Calculated properties

According to PBEsol, hexagonal Ru2Te in P63/mmc (remark: without LO-TO splitting) has an ω_max(Γ) of 208 1/cm. According to PET-OMat-S (machine-learned potential), trigonal HfZrGeSe6 in P3m1 has a V/N of 22.5 Å³ per atom. According to HSE06, monoclinic NiSbSe4 in C2/m (pressure: 1 GPa) has a density of states within about 0.2 eV of the Fermi energy of 0.475 states/eV per atom. At the r²SCAN+rVV10 level, LaLuAl2O6 in Imm2 (remark: doubtful) shows a directionally averaged hole effective mass (harmonic mean) of 1.028 m0.